Computed values

Formula; Space group; System; Method; Result; observed
SnIr2B; Pmmn; -; r2SCAN meta-GGA; calculated bandgap 0.00 eV; -
Cs4MnFe3O8; P42/m; -; HSE06 hybrid DFT; "calculated minimum direct band gap 2.74 eV; mass per unit volume 4.91 g/cm3; E_hull (compound itself excluded from the hull) 100 meV/atom"; -
Mn2LaP2; I4/mmm; -; r2SCAN meta-GGA; "mass per unit volume 5.57 g/cm3; E_hull (compound itself excluded from the hull) 9 meV/atom; cohesive energy of the solid 4.48 eV/atom; density of states at the Fermi level 0.45 per eV per atom"; -
BaW2Te5; P-1; -; r2SCAN meta-GGA; magnetic moment 0.00 μ_B/atom; -
Bi8Ba21Br18; Fm-3m; -; r2SCAN meta-GGA; magnetic moment 0.00 μ_B/atom; -
NiV2; I4/mmm; -; r2SCAN meta-GGA; "highest magnetic moment on any atom 0.97 Bohr magnetons; saturation magnetic polarisation Js 0.00 T; modulus of the electron spin polarization P(EF) 0.00 %; E(lowest non-FM order) − E(FM) -21.9 meV per magnetic atom"; -
GeBPO5; Pmmn; -; r²SCAN+rVV10; volume per atom 14.9 Å3/atom; -
FeMnGe(0001) surface; P-3m1; -; r2SCAN meta-GGA; work function Φ 3.68 eV; -
LiMgCo2Mn4S8; P-42m; (001) surface; r2SCAN meta-GGA; surface energy per unit area 0.87 J m⁻²; -
ScFeZn2O5; Pm; -; r²SCAN+U; E(lowest non-FM order) − E(FM) -171 meV per magnetic atom; -
Ni3SiH(111) surface; Pm-3m; NSP calculation; r2SCAN meta-GGA; work function Φ 4.91 eV; -
InZn2Co; P42/mnm; -; r2SCAN meta-GGA; "highest magnetic moment on any atom 1.20 Bohr magnetons; saturation magnetic polarisation Js 0.17 T; modulus of the electron spin polarization P(EF) 96 %; E(lowest non-FM order) − E(FM) 39 meV per magnetic atom"; -
CaSc2O4; Cmcm; -; r2SCAN meta-GGA; bulk modulus 162 GPa; -
CrNb2Se4; C2/m; (20-1) surface; r²SCAN+rVV10; surface energy per unit area 0.50 J m⁻²; -
Be3Sb2P4; P-1; -; r²SCAN+rVV10; enthalpy of formation -0.22 eV/atom; -
Sc2GeSe4; Fd-3m; -; HSE06 hybrid DFT; "calculated minimum direct band gap 1.29 eV; calculated fundamental gap including spin–orbit effects 1.21 eV"; -
GaCoMn; Pnma; -; r2SCAN meta-GGA; "elastic shear modulus 74 GPa; E-modulus 186 GPa"; -
CdC2Br2; P-3m1; -; r²SCAN+D4; bulk modulus 41 GPa; -
Sc3LaSi3; Cc; -; r2SCAN meta-GGA; calculated bandgap 0.00 eV; -
WAlAuO6; P1; -; r2SCAN meta-GGA; "mass per unit volume 7.70 g/cm3; E_hull (compound itself excluded from the hull) 101 meV/atom; cohesive energy of the solid 5.44 eV/atom"; -
Ti6Al2N; I4/mmm; (110) surface; r2SCAN meta-GGA; surface energy per unit area 1.92 J m⁻²; -
cubic Hf3N4(310) surface; -; -; r2SCAN meta-GGA; surface energy per unit area 2.29 J m⁻²; -
BaMo2P4O14; C2/c; -; r²SCAN+U; bulk modulus 62 GPa; -
Cu3Al; C2; -; r²SCAN+rVV10; enthalpy of formation -0.17 eV/atom; Cu3Al (phase not stated): formation enthalpy -16.8 kcal/mol (298 K)
TiCu2K2Te4; P42/mcm; -; r2SCAN meta-GGA; magnetic moment 0.00 μ_B/atom; -
DyMo2Fe10; Immm; -; r2SCAN meta-GGA; "elastic shear modulus 77 GPa; E-modulus 198 GPa"; -
NiGe3; P21; -; r2SCAN meta-GGA; magnetic moment 0.00 μ_B/atom; -
Ti2BaAs2; I4/mmm; double counting: fixed, bands: r2scan, kelvin: 600; r²SCAN+DMFT at 600 K with a fixed double counting, paramagnetic; "Eg (DMFT, paramagnetic) 0.0 eV; DFT+DMFT mass enhancement factor 1.29; γ_DMFT per f.u. 13.6 mJ/(mol K²); maximum persistent local magnetic moment along one axis in the paramagnetic state (DMFT) 0.28 Bohr magnetons; largest instantaneous local magnetic moment along one axis from DMFT 1.61 Bohr magnetons"; -
Be2Mn9Nb6Zr2; P-6m2; NSP calculation; r2SCAN meta-GGA; volume per atom 13.7 Å3/atom; -
Ta2O5; I41/amd; -; r²SCAN+rVV10; "mass per unit volume 7.63 g/cm3; E_hull (compound itself excluded from the hull) 24 meV/atom; cohesive energy of the solid 7.53 eV/atom"; "Ta2O5 (rhombic): cohesive energy 7.1745 eV per atom (0 K); Ta2O5 (tetragonal (high)): density 8.5 g/cm³"
PbPo; Fm-3m; (100) surface; r²SCAN+rVV10; IP 4.61 eV; -
FeMnNaO5; Cmc21; -; r2SCAN meta-GGA; "highest magnetic moment on any atom 2.32 Bohr magnetons; saturation magnetic polarisation Js 0.00 T; E(lowest non-FM order) − E(FM) -43 meV per magnetic atom"; -